Simulation summary

We ran optB88-vdW//rev-vdW-DF2 on SiHCl3 adsorbed on Si-terminated C54-TiSi2(111) precovered with 5.9 I per nm² (1.36 nm² cell) (remark: the same calculation in rev-vdW-DF2 missed its lab check on clean surfaces; the layer has a lower arrangement that the search missed) and found that its adsorption energy E_ads (negative = bound) is -0.51 eV.